{"formula": "Cs6PI3", "sg": "R-3c", "xc": "r2SCAN+rVV10", "density [g cm⁻³]": 3.81, "energy above the lowest-energy combination of other phases [meV/atom]": 70, "cohesive energy per atom [eV per atom]": 2.41}
{"formula": "Ge1 Rb2 Se3", "sg": "C2/m", "xc": "DFT-PBE", "density [g cm⁻³]": 3.62, "energy above the lowest-energy combination of other phases [meV/atom]": -28, "cohesive energy per atom [eV per atom]": 3.07}
{"formula": "TaMoTe4", "sg": "Pm", "xc": "r2SCAN+rVV10", "density [g cm⁻³]": 8.34, "energy above the lowest-energy combination of other phases [meV/atom]": 22, "cohesive energy per atom [eV per atom]": 4.40, "electronic DOS g(E_F) [per eV per atom]": 0.50}
{"formula": "La(OH)3·5H2O", "sg": "Cm", "xc": "r2SCAN+rVV10", "density [g cm⁻³]": 2.22, "energy above the lowest-energy combination of other phases [meV/atom]": 26, "cohesive energy per atom [eV per atom]": 3.99}
{"formula": "hilgardite-type Pb2B5O9I", "xc": "DFT-r2SCAN", "density [g cm⁻³]": 5.52, "energy above the lowest-energy combination of other phases [meV/atom]": 4, "cohesive energy per atom [eV per atom]": 5.98}
{"formula": "Ga2 Pt1 Rh2 Y1", "sg": "Cmmm", "xc": "DFT-r2SCAN", "density [g cm⁻³]": 10.22, "energy above the lowest-energy combination of other phases [meV/atom]": 22, "cohesive energy per atom [eV per atom]": 5.31, "electronic DOS g(E_F) [per eV per atom]": 0.44}
{"formula": "Lu1 O6 Pb2 Sb1", "sg": "Fm-3m", "xc": "DFT-r2SCAN", "density [g cm⁻³]": 9.51, "energy above the lowest-energy combination of other phases [meV/atom]": 56, "cohesive energy per atom [eV per atom]": 4.98}
{"formula": "CsMnCl3 (caesium manganese chloride)", "sg": "R-3m", "xc": "DFT-r2SCAN", "density [g cm⁻³]": 3.50, "energy above the lowest-energy combination of other phases [meV/atom]": -26, "cohesive energy per atom [eV per atom]": 3.52, "lab value": "density 3.49 g/cm³ (CsMnCl3 I (rhombohedral, 9-layer), X-ray density)"}
{"formula": "Cu1 Si1 Zr1", "sg": "Pnma", "xc": "DFT-r2SCAN", "density [g cm⁻³]": 6.56, "energy above the lowest-energy combination of other phases [meV/atom]": -40, "cohesive energy per atom [eV per atom]": 5.46, "electronic DOS g(E_F) [per eV per atom]": 0.39}
{"formula": "Fe1 H1 Na2 O3", "sg": "Cc", "xc": "DFT-r2SCAN", "density [g cm⁻³]": 2.88, "energy above the lowest-energy combination of other phases [meV/atom]": 77, "cohesive energy per atom [eV per atom]": 4.09}
{"formula": "Lu1 Se4 U1", "sg": "Imm2", "xc": "DFT-r2SCAN", "density [g cm⁻³]": 8.29, "energy above the lowest-energy combination of other phases [meV/atom]": 49, "cohesive energy per atom [eV per atom]": 4.94, "electronic DOS g(E_F) [per eV per atom]": 0.36}
{"formula": "Be3 Fe1", "sg": "P63/mmc", "case": "treated as non-magnetic", "xc": "DFT-r2SCAN", "density [g cm⁻³]": 4.20, "cohesive energy per atom [eV per atom]": 4.04, "electronic DOS g(E_F) [per eV per atom]": 0.52}
{"formula": "Pt3BrCl5", "sg": "P1", "xc": "r2SCAN+rVV10", "density [g cm⁻³]": 6.70, "cohesive energy per atom [eV per atom]": 3.44}
{"formula": "LiAsSe2", "sg": "Cm", "xc": "DFT-PBEsol", "density [g cm⁻³]": 4.84}
{"formula": "Bi2O3 (bismuth sesquioxide)", "sg": "Cmc21", "xc": "optB86b-vdW", "density [g cm⁻³]": 8.38, "lab value": "Bi2O3 (P21/c): density 9.33 g/cm³ (296.45 K)"}
{"formula": "Cl2 O7 V8", "sg": "P-3m1", "xc": "r2SCAN+rVV10", "density [g cm⁻³]": 5.11, "cohesive energy per atom [eV per atom]": 5.78}
{"formula": "Cs2K3NaP2", "sg": "P-6m2", "xc": "DFT-r2SCAN", "density [g cm⁻³]": 2.64, "energy above the lowest-energy combination of other phases [meV/atom]": 50, "cohesive energy per atom [eV per atom]": 1.80}
{"formula": "Cr5 Cs1 S6 Te2", "sg": "C2/m", "xc": "DFT-r2SCAN", "density [g cm⁻³]": 4.53, "energy above the lowest-energy combination of other phases [meV/atom]": 19, "cohesive energy per atom [eV per atom]": 3.88}
{"formula": "Cl1 I2 Re3 S3", "sg": "P-1", "xc": "DFT-PBE", "density [g cm⁻³]": 5.25, "energy above the lowest-energy combination of other phases [meV/atom]": -41, "cohesive energy per atom [eV per atom]": 4.60}
{"formula": "K6 Te5", "sg": "R-3", "xc": "DFT-PBE", "density [g cm⁻³]": 2.89, "energy above the lowest-energy combination of other phases [meV/atom]": 13, "cohesive energy per atom [eV per atom]": 2.46}
{"formula": "tetragonal magnesium manganese(III) oxide", "xc": "r2SCAN+U", "density [g cm⁻³]": 4.30, "energy above the lowest-energy combination of other phases [meV/atom]": -9}
{"formula": "Fe4 Ga1 K1 O8", "sg": "P3", "xc": "DFT-r2SCAN", "density [g cm⁻³]": 4.54, "energy above the lowest-energy combination of other phases [meV/atom]": 41, "cohesive energy per atom [eV per atom]": 4.97}
{"formula": "Hf1 Mo1 O7 Te1", "sg": "Cm", "case": "treated as non-magnetic", "xc": "DFT-r2SCAN", "density [g cm⁻³]": 4.67, "cohesive energy per atom [eV per atom]": 5.70}
{"formula": "ordered Ba0.5Sr0.5Rh2As2", "sg": "P4/mmm", "xc": "DFT-r2SCAN", "density [g cm⁻³]": 7.54, "energy above the lowest-energy combination of other phases [meV/atom]": -1, "cohesive energy per atom [eV per atom]": 4.62, "electronic DOS g(E_F) [per eV per atom]": 0.61}